a C dangling bond (backed by three Si) near the interface of SiO2 on the polar faces of 4H-SiC, 0.8 Å into the 4H-SiC from interface 2, the C face, (000-1), of 4H-SiC against SiO2, total charge 0, reaction: C-H → bare C + H on a nearby anion; HSE06 hybrid DFT (remark: one path at one site in one model; the products have a lower arrangement; this method missed its lab check); ETS − EFS 0.16 eV; EFS − EIS 2.46 eV